We ran transition-state theory on optB88-vdW//r2SCAN+rVV10 on (cyclopentadienyl)tris(dimethylamido)hafnium adsorbed on a full inhibitor layer of 1,2,4-triazole (bound by triazole → C2H3N3*; 2.7 per nm²), less one molecule per cell, on clean W(110) surface (1.48 nm² cell, gas at 10 Pa) (remark: not checked against measurements; with estimated vibrations) and found that its log10(θ) at adsorption-desorption equilibrium for the intact molecule, 250 °C, reactions ignored is -0.1.

When MoO2Cl2 adsorbed on a full inhibitor layer of methanethiol (bound by MeSH → CH3S* + ½ H2; 7.8 per nm²), less one molecule per cell, on bare Mo(110) (1.54 nm² cell, gas at 10 Pa) is calculated with transition-state theory on r2SCAN+rVV10 (remark: not checked against measurements; the inhibitors move aside, over an unknown barrier; with estimated vibrations), the log10(θ) at adsorption-desorption equilibrium for the intact molecule, 400 °C, reactions ignored is 0.0.

We ran transition-state theory on rev-vdW-DF2//r2SCAN+rVV10 on tricarbonyl(2,3-dimethylbutadiene)ruthenium adsorbed on a full inhibitor layer of butylphosphonic acid (bound by BuPO3H2 → PC4H10O3* + ½ H2; 5.4 per nm²), less one molecule per cell, on clean Cu(111) surface (1.48 nm² cell, gas at 10 Pa) (remark: not checked against measurements; the reference layer relaxed to a lower form; with estimated vibrations) and found that its log10(θ) at adsorption-desorption equilibrium for the intact molecule, 250 °C, reactions ignored is -11.8.

We ran transition-state theory on optB88-vdW//r2SCAN+rVV10 on HfCl4 adsorbed on a full inhibitor layer of CF3COOH (bound by CF3COOH + NH2* → C2O2F3* + NH3; 3.4 per nm²), less one molecule per cell, on amorphous Si3N4 with 4.3 NH2 and 4.3 NH per nm² (1.16 nm² cell, gas at 10 Pa) (remark: not checked against measurements; one patch of a glass that a learned potential made; the slab has a lower form; with estimated vibrations) and found that its log10(θ) at adsorption-desorption equilibrium for the intact molecule, 250 °C, reactions ignored is -3.8.